Simulation summary

[GGA-PBEsol] 2H-SiC, (10-10) in-plane biaxial strain of +3%: shear modulus (VRH average) = 175.3 GPa, Hill-averaged Young's modulus = 397.6 GPa, strain energy = 29.99 meV atom⁻¹, mean biaxial stress (tension positive) = 14.99 GPa, ν_VRH = 0.134; vs lab value: unstrained SiC (phase not stated): shear modulus = 165 GPa, Young's modulus = 400 GPa (fibre), Poisson's ratio = 0.14 (ceramic)
[GGA-PBEsol] rhombohedral CsLaS₂ (R-3m, rhombohedral): shear modulus (VRH average) = 21.95 GPa, Hill-averaged Young's modulus = 55.80 GPa, second-order elastic constant C11 = 74.45 GPa, second-order elastic constant C12 = 24.06 GPa, second-order elastic constant C13 = 25.05 GPa
[GGA-PBEsol] zinc-blende CdS (F-43m): shear modulus (VRH average) = 17.51 GPa, Hill-averaged Young's modulus = 47.97 GPa, second-order elastic constant C11 = 74.23 GPa, second-order elastic constant C12 = 54.92 GPa, second-order elastic constant C44 = 26.07 GPa, highest Gamma-point phonon wavenumber of the calculated cell = 284.8 1/cm; vs lab value: CdS (hexagonal, P63mc): shear modulus = 15 GPa (polycrystal, 293 K), Young's modulus = 42 GPa (polycrystal, 293 K)
[GGA-PBEsol] tetragonal InBN₂ (P-4m2, tetragonal), (001) in-plane biaxial strain of +1%: shear modulus (VRH average) = 112.1 GPa, Hill-averaged Young's modulus = 285.4 GPa, second-order elastic constant C11 = 374.5 GPa, second-order elastic constant C12 = 71.52 GPa, second-order elastic constant C13 = 151.1 GPa
[PET-OMAD-S (machine-learned potential)] orthorhombic Hf₂TiC₃ (Immm, orthorhombic): shear modulus (VRH average) = 160.1 GPa, Hill-averaged Young's modulus = 389.9 GPa, ν_VRH = 0.218, aggregate compressional wave velocity VP = 6.473 km/s, isotropic aggregate VS = 3.887 km/s, Debye temperature (elastic) = 566.8 K
[GGA-PBEsol] 3R-AgInO₂: shear modulus (VRH average) = 31.60 GPa, Hill-averaged Young's modulus = 87.44 GPa, second-order elastic constant C11 = 172.7 GPa, second-order elastic constant C12 = 73.93 GPa, second-order elastic constant C13 = 90.45 GPa
[GGA-PBEsol] rock salt KCl (Fm-3m, cubic): shear modulus (VRH average) = 10.20 GPa, Hill-averaged Young's modulus = 26.00 GPa, second-order elastic constant C11 = 45.20 GPa, second-order elastic constant C12 = 6.15 GPa, second-order elastic constant C44 = 6.40 GPa, highest Gamma-point phonon wavenumber of the calculated cell = 150.6 1/cm; vs lab value: shear modulus = 9.47 GPa (300 K), Young's modulus = 24 GPa (single crystal, 298 K, forged), C11 = 40.3 GPa (300 K), C12 = 7.11 GPa (NaCl type, single crystal, 298 K, adiabatic), C44 = 6.2 GPa (rock-salt, single crystal, 293 K)
[GGA-PBEsol] antifluorite K₂Se: shear modulus (VRH average) = 8.82 GPa, Hill-averaged Young's modulus = 22.76 GPa, second-order elastic constant C11 = 31.42 GPa, second-order elastic constant C12 = 11.35 GPa, second-order elastic constant C44 = 8.10 GPa
[PET-OMAD-S (machine-learned potential)] Ni3Pb2O2 (R-3m): shear modulus (VRH average) = 35.46 GPa, Hill-averaged Young's modulus = 90.53 GPa, second-order elastic constant C11 = 129.8 GPa, second-order elastic constant C12 = 62.69 GPa, second-order elastic constant C13 = 39.34 GPa, second-order elastic constant C33 = 86.52 GPa
[PET-OMAD-S (machine-learned potential)] cubic K₇NaS₄ (P-43m, cubic): shear modulus (VRH average) = 9.73 GPa, Hill-averaged Young's modulus = 25.32 GPa, highest Gamma-point phonon wavenumber of the calculated cell = 193.4 1/cm, mixing enthalpy with respect to Fm-3m Na₂S and Fm-3m K₂S = 17.03 meV atom⁻¹, ν_VRH = 0.302, aggregate compressional wave velocity VP = 4.296 km/s
[GGA-PBEsol] tetragonal ScAlN₂ (P4/nmm, tetragonal): shear modulus (VRH average) = 173.2 GPa, Hill-averaged Young's modulus = 412.9 GPa, second-order elastic constant C11 = 454.6 GPa, second-order elastic constant C12 = 56.70 GPa, second-order elastic constant C13 = 140.0 GPa
[PET-OMAD-S (machine-learned potential)] cubic TiSi₃Ru₄ (Im-3m, cubic): shear modulus (VRH average) = 127.1 GPa, Hill-averaged Young's modulus = 325.9 GPa, highest Gamma-point phonon wavenumber of the calculated cell = 320.2 1/cm, mixing enthalpy with respect to Pm-3m TiRu and Pm-3m SiRu = -101.8 meV atom⁻¹, ν_VRH = 0.282, aggregate compressional wave velocity VP = 6.893 km/s